Computed values

InGaZnO4 (space group R3m) doped with 1.4×10²¹ cm⁻³ Sr on 11.1% of the Zn sites, crystal with Ga and Zn in separate layers, periodic array of neutral dopants, at the undoped r2SCAN lattice, no spin-orbit coupling / TASK on r2SCAN geometries (remark: not checked against measurements) / number of itinerant carriers in the host bands per dopant 0.00
Zn2SnO4 (P4122) with Hf at 1.5×10²¹ cm⁻³ on 12.5% of Sn sites, periodic array of neutral dopants, at the undoped r2SCAN lattice, no spin-orbit coupling / LAK on r2SCAN geometries (remark: not checked against measurements) / number of itinerant carriers in the host bands per dopant 0.00
oxygen-doped 2H-MoS2 (P63/mmc) at a doping level of 3.7×10²⁰ atoms/cm³ (1% S-site substitution), bulk layered crystal, periodic array of neutral dopants, at the undoped r2SCAN+rVV10 lattice, no spin-orbit coupling / TASK on r2SCAN+rVV10 geometries (remark: not checked against measurements) / number of itinerant carriers in the host bands per dopant 0.00
InGaZnO4 (space group R3m) doped with 1.4×10²¹ cm⁻³ Mn on 11.1% of the In sites, crystal with Ga and Zn in separate layers, periodic array of neutral dopants, at the undoped r2SCAN lattice, no spin-orbit coupling / LAK on r2SCAN geometries (remark: not checked against measurements; one dopant per cell can't show mixed charge states) / number of itinerant carriers in the host bands per dopant 0.00
AlN (P63mc) with Si on 2.78% of the Al sites (1.3×10²¹ cm⁻³), periodic array of neutral dopants, at the undoped r2SCAN lattice, site symmetry m, no spin-orbit coupling / LAK on r2SCAN geometries (remark: not checked against measurements; another form is close in energy, and other methods may prefer it; one dopant per cell can't show mixed charge states) / number of itinerant carriers in the host bands per dopant 0.00
silicon-doped 2H-MoSe2 (P63/mmc) at a doping level of 6.7×10²⁰ atoms/cm³ (2.08% Se-site substitution), bulk layered crystal, periodic array of neutral dopants, at the undoped r2SCAN+rVV10 lattice, no spin-orbit coupling / HSE06 on r2SCAN+rVV10 geometries (remark: not checked against measurements; one dopant per cell can't show mixed charge states) / number of itinerant carriers in the host bands per dopant 0.00
c-SrTiO3:Zr (Pm-3m) with Zr_Ti on 12.5% of Ti sites, 2.1×10²¹ cm⁻³, periodic array of neutral dopants, at the undoped r2SCAN lattice, no spin-orbit coupling / TASK on r2SCAN geometries (remark: not checked against measurements; forms that distort the whole host were lower) / number of itinerant carriers in the host bands per dopant 0.00
Al-site-doped AlAs (F-43m) with 6.8×10²⁰ C atoms per cm³ (3.12% of that sublattice), periodic array of neutral dopants, at the undoped r2SCAN lattice, no spin-orbit coupling / TASK on r2SCAN geometries (remark: not checked against measurements; one dopant per cell can't show mixed charge states) / number of itinerant carriers in the host bands per dopant 0.00
heavily thallium-doped AlN (P63mc, 2.78% of the aluminum replaced, 1.3×10²¹ dopant atoms/cm³), periodic array of neutral dopants, at the undoped r2SCAN lattice, no spin-orbit coupling / HSE06 on r2SCAN geometries (remark: not checked against measurements) / number of itinerant carriers in the host bands per dopant 0.00 / computed band gap Eg of the undoped host 5.582 eV / computed eigenvalue gap between occupied and empty bands of the doped system on the k-mesh used 4.904 eV
α-Ga2O3 (R-3c) with Nb/(Nb+Ga) = 6.25% (2.6×10²¹ cm⁻³), periodic array of neutral dopants, at the undoped r2SCAN lattice, no spin-orbit coupling / HSE06 on r2SCAN geometries (remark: not checked against measurements; one dopant per cell can't show mixed charge states) / number of itinerant carriers in the host bands per dopant 0.00
2H-MoTe2 (P63/mmc) with N on 6.25% of the Te sites (1.6×10²¹ cm⁻³), bulk layered crystal, periodic array of neutral dopants, at the undoped r2SCAN+rVV10 lattice, no spin-orbit coupling / TASK on r2SCAN+rVV10 geometries (remark: not checked against measurements; one dopant per cell can't show mixed charge states) / number of itinerant carriers in the host bands per dopant 0.00
tungsten-doped 2H-MoSe2 (P63/mmc) at a doping level of 6.7×10²⁰ atoms/cm³ (4.17% Mo-site substitution), bulk layered crystal, periodic array of neutral dopants, at the undoped r2SCAN+rVV10 lattice, no spin-orbit coupling / TASK on r2SCAN+rVV10 geometries (remark: not checked against measurements) / number of itinerant carriers in the host bands per dopant 0.00
AlN (P63mc) with S on 6.25% of the N sites (3.0×10²¹ cm⁻³), periodic array of neutral dopants, at the undoped r2SCAN lattice, no spin-orbit coupling / LAK on r2SCAN geometries (remark: not checked against measurements; one dopant per cell can't show mixed charge states) / number of itinerant carriers in the host bands per dopant 0.00
SnO2 (P42/mnm) with a substitutional manganese concentration of 1.1×10²¹ cm⁻³ (4.17% of the tin positions), periodic array of neutral dopants, at the undoped r2SCAN lattice, no spin-orbit coupling / TASK on r2SCAN geometries (remark: not checked against measurements; one dopant per cell can't show mixed charge states) / number of itinerant carriers in the host bands per dopant 0.00
Si3Ge:N (P-4m2, [N] = 1.9×10²⁰ cm⁻³, 0.521% of Si sites), ordered alloy, periodic array of neutral dopants, site beside 4 Si, at the undoped r2SCAN lattice, site symmetry m, no spin-orbit coupling / TASK on r2SCAN geometries (remark: not checked against measurements; one dopant per cell can't show mixed charge states) / number of itinerant carriers in the host bands per dopant 0.00
4H-SiC (P63mc) with S on 1.56% of the C sites (7.6×10²⁰ cm⁻³), periodic array of neutral dopants, site beside 4 Si (hexagonal), at the undoped r2SCAN lattice, site symmetry m, no spin-orbit coupling / TASK on r2SCAN geometries (remark: not checked against measurements; another form is close in energy, and other methods may prefer it; one dopant per cell can't show mixed charge states) / number of itinerant carriers in the host bands per dopant 0.00